Calculations on Cu3Co (Pm-3m) with r2SCAN meta-GGA (remark: doubtful: it includes the strain energy of another functional's geometry) yield a ΔEf of 0.14 eV/atom.

With DFT (PBEsol), we obtain for Mo2Ni (Fm-3m) a volume per atom of 15.3 A^3/atom.